Calculations on BaCa (R-3m) with PBEsol yield a volume per atom of 48.4 Å^3/atom. Calculations on Cu2GaBTe4 (I-4) (+0.5% uniaxial strain along [100]) with rev-vdW-DF2 yield a volume per atom of 25.4 Å^3/atom.